First-principles data

3C-gallium(III) phosphide by GGA-PBE -> formation enthalpy -0.4 eV atom⁻¹ [experimental value: formation enthalpy -102.5 kJ/mol (zincblende, 300 K)]
In2GaAlO6 (space group No. 146) by SevenNet-0 (machine-learned potential) -> average volume per atom 11 Å³ per atom